Simulation summary

Au₅AgSi (space group No. 123); hybrid DFT (HSE06); calculated band gap: 0.00 eV
VMn₃Sn₂C₂ (space group No. 156); DFT-PBEsol; energy of formation: -0.13 eV/atom
InAlO3 (space group R32); hybrid DFT (HSE06); calculated smallest direct gap: 4.571 eV
Sn₂HfTe₆ (space group No. 12); r2SCAN+rVV10; volume: 32.4 Å³/atom